{"formula": "rock salt vanadium nitride", "sg": "Fm-3m", "xc": "PW91", "density of states within about 0.2 eV of the Fermi level [states/eV per atom]": 0.873, "shear modulus (Hill average) [GPa]": 162.0, "Young's modulus (Hill average) [GPa]": 415.6, "elastic constant C11 [GPa]": 616.0, "elastic constant C12 [GPa]": 170.2, "elastic constant C44 [GPa]": 130.6, "measured": "shear modulus 159 GPa (isotropic average), Young's modulus 357 GPa (NaCl type); VN (cubic, Fm-3m): C11 537 GPa (epitaxial single-crystal film on MgO(001), 2.6 um thick, SAW velocity directional variation), C12 142 GPa (epitaxial single-crystal film on MgO(001), 2.6 um thick, SAW velocity directional variation), C44 132 GPa (epitaxial single-crystal film on MgO(001), 2.6 um thick, SAW velocity directional variation)"}
{"formula": "GaSbSe2Te", "sg": "R3m", "xc": "PBE+D3(BJ)", "volume [Å³/atom]": 25.4}
{"formula": "CdPbSSe", "sg": "R3m", "xc": "PET-OMAD-S (machine-learned potential)", "lowest optical phonon at the zone centre (negative if imaginary) [cm⁻¹]": 65.16}
{"formula": "HfZrS4", "sg": "Pc", "case": "cell parameters taken from HfTiS4", "xc": "DFT-PBEsol", "hole mass (harmonic mean over directions) [m_e]": 0.437}
{"formula": "Cu2In2O5", "sg": "P63/mmc", "xc": "RPBE", "density of states within about 0.4 eV of the Fermi level [states/eV per atom]": 0.516, "spin polarisation near the Fermi level [%]": -59.34, "largest spin moment on one atom [μB]": 0.568}
{"formula": "MnIn2TiO6", "sg": "P-6m2", "case": "-2% [11-20] uniaxial strain", "xc": "MACE-MPA-0 (machine-learned potential)", "volume [Å³/atom]": 12.6}
{"formula": "FePt3Ni2", "sg": "P2/m", "xc": "DFT-PBE", "remark": "doubtful: it includes the strain energy of another functional's geometry", "energy of formation [eV/atom]": -0.14}
{"formula": "BaO2", "sg": "Pnma", "case": "at 4.5 GPa", "xc": "DFT-PBE", "remark": "doubtful", "mean electron mass [m_e]": 2.10}